Simulation summary

Formula  Space group  Theory  ΔE_f [eV atom⁻¹]
Zn2BeO3  #44  r²SCAN  -2.0
LaNi2B2C  #139  r²SCAN  -0.5